Simulation summary

PBE gives FeMoPBi [Pm] an average first-shell bond length around the Bi site of 2.962 angstrom.